monoclinic Li5HF4 (C2/m) / PBEsol / theoretical energy band gap: 6.2 eV
monoclinic K4NaLiB2P4 (Cm) / r2SCAN / cell volume per atom: 26 Å^3/atom
cubic tin mercury sulfide SnHg3S4 (P-43m), (001) biaxial strain, ε = -1% / HSE06 / cell volume per atom: 28 Å^3/atom
cubic Nb-Rh compound NbRh2 (Fd-3m) / HSE12 / softest optical mode frequency at q = 0 (negative if unstable): -145.2 1/cm